Br-modified (100) Si (2×1 reconstruction, starting termination of one H per dimer atom, 5.1 Br-for-H substitutions per nm²), recoil ejection of SiBr from the surface, kick along the outward normal to the group SiBr as a whole, which has 3 Si-Si bonds to the surface and whose Si lies 2.08 Å below the highest atom, 1.18 nm² cell at 0 K, one trajectory after a recoil of 17.54 eV by r2SCAN molecular dynamics => out-of-plane translational kinetic energy of the SiBr group at time 76.58 fs 8.46 eV, out-of-plane translational kinetic energy of the SiBr group at time 89.65 fs 8.09 eV, out-of-plane translational kinetic energy of the SiBr group at time 102.85 fs 7.92 eV